First-principles data

H-decorated B_Si near the interface of SiO2 on Si(001), interface model 2, in the amorphous SiO2, 0.6 Å away from interface 1
functional: DFT-r2SCAN
remark: one site in one model; not checked against measurements
BE w.r.t. interstitial H at 7.0 Å into Si (BE > 0 if bound, E_F = E_VBM of Si): 1.78 eV
binding energy relative to interstitial H at a depth of 7.0 Å in the Si (positive if bound) with the Fermi level at Si midgap: 2.17 eV
binding energy E_B in the n-type limit (E_F at the Si CBM, reference: H interstitial 7.0 Å into the Si, positive means bound): 2.06 eV